Simulation summary

| Compound | Space group | System | Functional | Remark | Calculated smallest direct gap [eV] |
|---|---|---|---|---|---|
| Na2ZnSnSeTe3 | No. 8 | - | HSE06 | - | 1.102 |
| KSbTe2 | No. 166 | - | GW (G₀W₀@r2SCAN) | - | 1.746 |
| Ba2GaO3Cl | No. 129 | on the lattice of Ba2InO3Cl | PBEsol | - | 1.730 |
| PtCuPSe2 | No. 36 | on the lattice of PtCuPS2 | HSE06 | doubtful | 1.358 |